Simulation summary

compound, functional, result
"I4/mmm Ca4Bi2O(001) on P42/mnm SnO2(110), fit 2", r2SCAN+rVV10, work of separation 1.19 J/m²; shortest distance across 2.23 Å; interface dipole -1.41 eV
In0.3125Al0.6875N/Al0.125Ga0.875N on GaN(0001), HSE06+SOC, electron barrier from the first layer into the second 0.364 eV; computed second layer's gap 3.47 eV